Li3HoCl6 [P321]
functional: r2SCAN+rVV10
remark: 4f moments left out
net moment: 0.0 μB per atom

Os2Ir2Pt intermetallic [P3m1]
functional: r2SCAN
net moment: 0.0 μB per atom

cubic pyrochlore Bi2Ti2O7
functional: r2SCAN
net moment: 0.0 μB per atom

TlBi4O4Cl7 [C2221]
functional: r2SCAN
net moment: 0.0 μB per atom

Ho3SnC [Pm-3m]
functional: PBEsol
remark: 4f moments left out
net moment: 0.0 μB per atom

ThNTe [P4/nmm]
functional: r2SCAN+rVV10
net moment: 0.0 μB per atom

Cd2(SO3)(SO4) [Pm]
functional: r2SCAN
net moment: 0.0 μB per atom

ThIr3 intermetallic [Pm-3m]
functional: PBE
net moment: 0.0 μB per atom